At the DFT (PBEsol) level, NbNi<sub>6</sub>Al [P-6m2] shows a bulk modulus K of 220 GPa.